First-principles data

Ag at the Σ9 (221)[1-10] symmetric tilt grain boundary in fcc Cu, one solute atom per 0.77 nm² | RPBE (remark: only its sign in r2SCAN was checked against measurements) | free-surface minus interface segregation energy per solute atom (Rice-Wang, negative = embrittling), with the solute at its as-cleaved surface site: -0.29 eV
Zn-segregated Mo(001)/TiN(001) coincidence interface, area per solute 0.79 nm², supercell with 8:9 surface cells, rotation angle 45°, in-plane strains in TiN of -0.7% and -0.7% | DFT-PBEsol (remark: the same calculation in r2SCAN missed its lab check; an idealized interface, with no sites tried inside the TiN) | change in ideal work of separation per segregant atom, Rice-Wang thermodynamic model, segregant on the TiN fracture surface (negative if embrittling): 2.56 eV
thorium segregated at the Ir(111)∥Ti(0001) coincidence interface, A = 1.02 nm² per solute, coincidence lattice of 16:13 surface meshes, azimuthal rotation 13.9°, Ti strained by 2.7% and 2.7% | DFT-PBEsol (remark: the same calculation in r2SCAN missed its lab check; an idealized interface, with no sites tried inside the Ti; the interface's composition is only metastable; a lower structure may exist; the conductor would break within itself first) | ΔW_sep per solute atom (Rice-Wang), solute on the Ir fracture surface, negative for embrittlement: -3.35 eV
Zr at the coincidence-site-lattice (CSL) interface of Cu(111) and trigonal Ta₂N(0001) with Ta termination, area per solute 0.72 nm², supercell with 13:9 surface cells, rotation angle 13.9°, in-plane strains in Ta₂N of -1.2% and -1.2% | DFT-PBEsol (remark: the same calculation in r2SCAN missed its lab check; an idealized interface, with no sites tried inside the Ta2N; the conductor would break within itself first) | change in ideal work of separation per segregant atom, Rice-Wang thermodynamic model, segregant on the Ta₂N fracture surface (negative if embrittling): 0.25 eV
S substituting for Mo at the (211) twin boundary in C11b MoSi2, one solute atom per 0.85 nm² | RPBE (remark: not checked against measurements) | solute-induced change in the work of separation per solute atom in the Rice-Wang model, lowest-energy site on either fracture surface (negative = embrittling): -3.07 eV
interstitial N at the Σ3 (112)[1-10] symmetric tilt grain boundary in L12 Al3Sc, one segregated atom for every 1.64 nm² of boundary | RPBE (remark: not checked against measurements; the cut leaves faces that lie above the crystal's plain ones) | solute-induced change in the work of separation per solute atom in the Rice-Wang model, lowest-energy site on either fracture surface (negative = embrittling): -0.47 eV
tantalum at the (101̄1)[12̄10] symmetric tilt grain boundary in hcp ruthenium, one segregated atom for every 0.66 nm² of boundary | DFT-r2SCAN (remark: only its sign was checked against measurements) | solute-induced change in the work of separation per solute atom in the Rice-Wang model, lowest-energy site on either fracture surface (negative = embrittling): 0.05 eV | change in work of separation per area, solute in the most favourable surface site on either side of the fracture: 0.01 J/m²
Pd at the Σ3 (112)[11̄0] symmetric tilt grain boundary of bcc Mo, one segregated atom for every 0.73 nm² of boundary | DFT-r2SCAN (remark: only its sign was checked against measurements) | free-surface minus interface segregation energy per solute atom (Rice-Wang, negative = embrittling), with the solute at its as-cleaved surface site: -0.88 eV | areal change in separation energy caused by the solute, with no solute rearrangement to other sites on the fracture surface: -0.19 J/m²
Ti at the Cu(111)/TaN(0001) coincidence interface with Ta-terminated WC-type TaN, area per solute 0.66 nm², supercell with 4:3 surface cells, rotation angle 30°, in-plane strains in TaN of -0.6% and -0.6% | DFT-r2SCAN (remark: this method missed its lab check; an idealized interface, with no sites tried inside the TaN; the host has moments that may be an artifact; the conductor would break within itself first) | change in ideal work of separation per segregant atom, Rice-Wang thermodynamic model, segregant on the TaN fracture surface (negative if embrittling): -0.03 eV | change in ideal work of separation per unit area on solute segregation, solute remaining on the TaN surface: -0.01 J/m²
interstitial N at the coincidence interface of RuAl(110) with Ta-terminated WC-type TaN(0001), one solute atom per 1.51 nm², matched at 6:10 surface cells, rotated by 24.7°, TaN strained by 1.6% and -0.5% | RPBE (remark: the same calculation in r2SCAN missed its lab check; an idealized interface, with no sites tried inside the TaN; the conductor would break within itself first) | change in ideal work of separation per segregant atom, Rice-Wang thermodynamic model, segregant on the RuAl fracture surface (negative if embrittling): -0.08 eV
interstitial F at the coincidence interface of Si-terminated CoSi2(111) with N-terminated wurtzite AlN(000-1), one solute atom per 1.10 nm², matched at 9:13 surface cells, rotated by 13.9°, AlN strained by 0.7% and 0.7% | DFT-r2SCAN (remark: this method missed its lab check; an idealized interface, with no sites tried inside the AlN; a lower, rearranged form isn't counted; a lower, rearranged form on a fracture surface isn't counted; the conductor would break within itself first) | change in ideal work of separation per segregant atom, Rice-Wang thermodynamic model, segregant on the CoSi₂ fracture surface (negative if embrittling): -1.36 eV | change in ideal work of separation per unit area on solute segregation, solute remaining on the CoSi₂ surface: -0.20 J/m²
S at the fcc Ir Σ7 (321)[1̄11] symmetric tilt GB, one segregated atom for every 0.83 nm² of boundary | DFT-PBEsol (remark: only its sign in r2SCAN was checked against measurements) | solute-induced change in the work of separation per solute atom in the Rice-Wang model, lowest-energy site on either fracture surface (negative = embrittling): -2.91 eV
interstitial nitrogen at the (221)[11̄0] Σ9 symmetric tilt grain boundary of CsCl-type NiAl, one segregated atom for every 0.74 nm² of boundary | DFT-r2SCAN (remark: not checked against measurements; may not be fully relaxed; the cut leaves faces that lie above the crystal's plain ones) | free-surface minus interface segregation energy per solute atom (Rice-Wang, negative = embrittling), with the solute at its as-cleaved surface site: -0.22 eV | areal change in separation energy caused by the solute, with no solute rearrangement to other sites on the fracture surface: -0.05 J/m² | free-surface segregation energy of an interstitial solute in bulk NiAl, solute at its post-cleavage position without relocation (negative if favourable): -1.58 eV
tungsten substituted for silicon at the (011) twin boundary in MnP-structured NiSi, one segregated atom for every 0.66 nm² of boundary | DFT-PBEsol (remark: not checked against measurements) | solute-induced change in the work of separation per solute atom in the Rice-Wang model, lowest-energy site on either fracture surface (negative = embrittling): -0.56 eV
P substituting for Si at the coincidence interface of tetragonal WSi₂(110) with Ti-terminated TiN(111), area per solute 0.71 nm², supercell with 4:9 surface cells, rotation angle 0.2°, in-plane strains in TiN of 1.2% and 0.4% | DFT-r2SCAN (remark: this method missed its lab check; an idealized interface, with no sites tried inside the TiN; the conductor would break within itself first) | change in ideal work of separation per segregant atom, Rice-Wang thermodynamic model, segregant on the TiN fracture surface (negative if embrittling): -0.66 eV | change in ideal work of separation per unit area on solute segregation, solute remaining on the TiN surface: -0.15 J/m²
Ag-for-Si substitution at the (011) twin interface in TiSi₂ with the C54 structure, Γ = 1/1.13 atoms/nm², orthorhombic axes labelled so that a < b < c | RPBE (remark: not checked against measurements; the fracture surfaces are metastable) | solute-induced change in the work of separation per solute atom in the Rice-Wang model, lowest-energy site on either fracture surface (negative = embrittling): -1.76 eV